{"formula": "3C-SiC", "case": "Au substituting for Si (AuSi), charge q = 0, 2S = 3, n_def = 1×10²⁰ cm⁻³", "xc": "PBEsol (partly with r2SCAN force constants) + T-matrix and Boltzmann transport", "remark": "the same calculation in r2SCAN missed its lab check; leaves out scattering by the defect's spin or reorientation; from a small supercell, whose images affect the defect strongly", "lattice thermal conductivity at 300 K (with only the defect's mass change) [W/(m K)]": 162, "lattice thermal conductivity at 300 K (with only the defect's force-constant change) [W/(m K)]": 292}